First-principles data

Task: estimate the HSE06+D3(BJ) result for ordered WSe0.5Te1.5 (#6) (+0.75% biaxial strain in the (001) plane).
Answer: D(E) averaged from about 0.2 eV below to about 0.2 eV above E_F 0.107 states/eV per atom

Q: What does PBEsol give for FeNi2Te4 (#12) (+1% biaxial strain in the (100) plane)?
A: The D(E) averaged from about 0.2 eV below to about 0.2 eV above E_F is 0.813 states/eV per atom, the spin polarization around the Fermi energy is -13.94 %, the largest local spin magnetic moment μ_spin is 0.573 μ_B, the energy relative to the unstrained structure is 1.722 meV/atom and the half-trace of the in-plane stress tensor (compression negative) is 1.460 GPa.

Q: What does r2SCAN give for CoNi2 (#12)?
A: The D(E) averaged from about 0.2 eV below to about 0.2 eV above E_F is 0.859 states/eV per atom, the spin polarization around the Fermi energy is -68.64 % and the largest local spin magnetic moment μ_spin is 1.906 μ_B.

Q: What does r2SCAN give for Rh5Pd4 (I4/mmm)?
A: The D(E) averaged from about 0.2 eV below to about 0.2 eV above E_F is 1.940 states/eV per atom.

Q: What does PBEsol give for CrMn2Pt (#225) (remark: doubtful)?
A: The D(E) averaged from about 0.2 eV below to about 0.2 eV above E_F is 1.008 states/eV per atom, the mean carrier speed at the Fermi energy is 2.244 10⁵ m/s, the spin polarization around the Fermi energy is 29.40 %, the Voigt–Reuss–Hill shear modulus is 54.30 GPa, the VRH-averaged elastic modulus E is 144.6 GPa and the single-crystal elastic constant C11 is 168.1 GPa.

Q: What does PBEsol give for Sc2Te2Se (#71)?
A: The D(E) averaged from about 0.2 eV below to about 0.2 eV above E_F is 0.094 states/eV per atom, the Voigt–Reuss–Hill shear modulus is 28.04 GPa, the VRH-averaged elastic modulus E is 69.51 GPa, the Poisson's ratio ν_H in the Hill approximation is 0.239, the longitudinal wave velocity of the polycrystalline aggregate is 3.922 km s⁻¹ and the speed of sound (shear waves, polycrystal) is 2.296 km s⁻¹.

Task: estimate the r²SCAN+SOC result for Ta3Si5Ge (#5).
Answer: D(E) averaged from about 0.2 eV below to about 0.2 eV above E_F 0.333 states/eV per atom

Q: What does r2SCAN give for Ru3Mo4 (#139) (on the lattice of W3Mo4)?
A: The D(E) averaged from about 0.2 eV below to about 0.2 eV above E_F is 1.151 states/eV per atom, the Voigt–Reuss–Hill shear modulus is 57.78 GPa, the VRH-averaged elastic modulus E is 158.3 GPa, the single-crystal elastic constant C11 is 275.6 GPa, the single-crystal elastic constant C12 is 223.1 GPa and the single-crystal elastic constant C13 is 159.6 GPa.